[PBEsol+DMFT at 600 K with U = 3.5 eV, paramagnetic] Mn3O4 [I41/amd], u: 3.5, double counting: following, bands: pbesol, kelvin: 600: paramagnetic DMFT band gap = 1.59 eV, largest PM-state long-lived site magnetic moment along one axis calculated with DMFT = 4.73 μ_B, maximum DMFT instantaneous local moment √⟨m_z²⟩ = 4.75 μ_B
[HSE06] wülfingite (zinc hydroxide): computed band gap = 4.93 eV
[r²SCAN+U] V₂OF₈ [P2/c]: shear modulus G = 4 GPa, modulus of elasticity in tension = 10 GPa
[r²SCAN+U] VGaO₃ [P6₃/mmc] (remark: the magnetic order is undecided): net spin moment = 0.40 μ_B/atom
[r²SCAN] BaSi2O2N2 [Pbcn]: density = 4.53 g/cm³, formation energy ΔEcp relative to the most competing phases = -5 meV/atom, cohesion energy = 6.09 eV/atom
[r²SCAN+rVV10] PrCs₃Sb₂O₆ [P-3m1]: incompressibility = 40 GPa
[spin-polarised G₀W₀@HSE06 (with r²SCAN+U's spin-orbit coupling added)] sodium iron trifluoride [Cmcm], start: HSE06: HSE06+G0W0 band gap with spin-orbit coupling = 5.88 eV, conduction-band-edge exchange splitting ΔEex (G₀W₀/HSE06 + SOC) = 0.00 eV, HSE06+G0W0+SOC energy of the lowest empty d level relative to the conduction band minimum = 1.21 eV
[r²SCAN] V₃Sr₄O₁₀ [I4/mmm]: density = 5.37 g/cm³, formation energy ΔEcp relative to the most competing phases = 0 meV/atom, cohesion energy = 5.96 eV/atom
[r²SCAN] Ca3ZrSi2O9 [P21/c]: enthalpy of formation = -3.40 eV/atom
[r²SCAN] AgMgGaTe3 [Cm], (010) surface: ionization potential (IP) = 5.39 eV
[r²SCAN+U+rVV10] W₂Y₂O₇ [C2/m] (remark: the magnetic order is undecided): net spin moment = 0.00 μ_B/atom
[r²SCAN] Pt₃Li₄Si [R32]: density = 9.39 g/cm³, formation energy ΔEcp relative to the most competing phases = -37 meV/atom, cohesion energy = 4.26 eV/atom, N(EF) = 0.27 per eV per atom